First-principles data

According to r²SCAN+rVV10, a surface O atom (bonded to 3 Mo, and to In of the adsorbate; 0.1 Å above the adsorbate-free surface's top heavy atom; one of 2 alike) beside the adsorbed product of the step InMe3 → InMe2* + Me* on O-covered Mo(110) (0.50 ML, threefold sites, 2×1) (surface coverage 0.89 nm⁻²) (remark: the product may have lower forms) has a shortest bond length O-Mo of 2.08 Å, a longest bond length O-Mo of 2.16 Å and a bond length O-In (to the adsorbate) of 2.25 Å.